Within r2SCAN ΔSCF, an O atom (neighbours Ga at 1.84 Å (which has 3 O), Zn at 1.87 Å (4 O), Zn at 1.92 Å (4 O); 2.97 Å from the defect) at an O vacancy holding one H (charge -1; as H on metal; the missing O was bonded to 1 Ga and 3 Zn; nearest metals Ga at 1.7 Å, Zn at 1.8 Å, Zn at 2.1 Å, Ga at 3.7 Å and In at 3.7 Å) in amorphous InGaZnO$_4$ with a low mass density of 4.75 g cm⁻³ (remark: not checked against measurements; a learned potential made the glass; it may ionize in a larger cell; metals trap two of the electrons, and in HSE06 such forms are almost never as stable as charge +1; without the cell's charged background, about 0.2 eV higher per unit of positive charge) is found to have a core-level O 1s binding-energy shift (relative to its element's mean in the defect-free film) of -0.85 eV.